Simulation summary

- NaAgSe (P4/nmm): DFT (PBEsol) formation enthalpy -0.60 eV per atom
- HfZr3C2N2 (Cmmm), 1 + 1 superlattice: MACE-MPA-0 (machine-learned potential) formation enthalpy -1.41 eV per atom
- AlInB4P4As2 (P-4m2), 1 + 1 superlattice: PW91 (remark: doubtful: it includes the strain energy of another functional's geometry) formation enthalpy -0.07 eV per atom
- Pb4TeSSe2 (P4mm), 1 + 1 superlattice: DFT (PBEsol) formation enthalpy -0.47 eV per atom
- YLuO3 (P-3m1), 4 + 4 superlattice: MACE-MPA-0 (machine-learned potential) formation enthalpy -3.70 eV per atom
- In3GaTe2S2 (P3m1): optB86b-vdW (remark: doubtful: it includes the strain energy of another functional's geometry) formation enthalpy -0.42 eV per atom
- Sc2GaN3 (Immm): DFT (PBE) formation enthalpy -1.22 eV per atom
- K2SnGeSb2 (P3m1), 1 + 1 superlattice: DFT (r2SCAN) formation enthalpy -0.37 eV per atom
- PtNiGe2 (Pmn21): DFT-LDA formation enthalpy -0.43 eV per atom
- TaW2 (Fmmm): DFT (r2SCAN) formation enthalpy -0.07 eV per atom
- Hf2Ti2CN (I-4m2), 1 + 1 superlattice: DFT (r2SCAN) (remark: doubtful: it includes the strain energy of another functional's geometry) formation enthalpy -1.06 eV per atom
- AgPb (P4/nmm), 2 + 2 superlattice: DFT (PBEsol) formation enthalpy 0.06 eV per atom
- Ge2P2Te, 2D sheet: r²SCAN+D3(BJ) (remark: doubtful: it includes the strain energy of another functional's geometry) formation enthalpy 0.18 eV per atom
- Cd2Pb2SSeTe2 (P1), 2 + 2 superlattice: MACE-MPA-0 (machine-learned potential) formation enthalpy -0.44 eV per atom
- B2AsSb (R3m): DFT (PBEsol) formation enthalpy 0.24 eV per atom
- Mn6AgZnCN (P4mm), 1 + 1 superlattice: DFT (PBEsol) formation enthalpy -0.09 eV per atom
- ZrTiSiGe (Pm): DFT (r2SCAN) formation enthalpy -0.81 eV per atom
- ZrTaMo (Cmme), 2 + 2 superlattice: DFT (r2SCAN) (remark: doubtful: it includes the strain energy of another functional's geometry) formation enthalpy 0.06 eV per atom
- Ru2NiPtGeSi3 (Pm), 2 + 2 superlattice: revPBE (remark: doubtful: it includes the strain energy of another functional's geometry) formation enthalpy -0.52 eV per atom
- WMoCo6 (P-6m2): revPBE (remark: doubtful: it includes the strain energy of another functional's geometry) formation enthalpy -0.05 eV per atom
- FeCoPtNi (R3m): PET-OMat-S (machine-learned potential) formation enthalpy 0.00 eV per atom
- TaSiC2 (P63mc): PET-MAD-S 1.6 (machine-learned potential) formation enthalpy -0.04 eV per atom
- Hf2GeSiO8 (I-4): MACE-MPA-0 (machine-learned potential) formation enthalpy -3.03 eV per atom
- Ta4AsP3 (Cm): DFT (PBE) formation enthalpy -0.84 eV per atom